Simulation summary

Compound; Space group; System; Theory; Remark; Density of states within about 0.4 eV of the Fermi energy [states/eV per atom]
nickel disilicide; Fm-3m; Mg substitutional on Si (MgSi), 1/32 substitution; GGA-PBEsol; doubtful; 0.305